First-principles data

- Cs2Rh2NiS4 (Cmcm): PET-OMat-S (machine-learned potential) mean atomic volume 26.1 Å³ per atom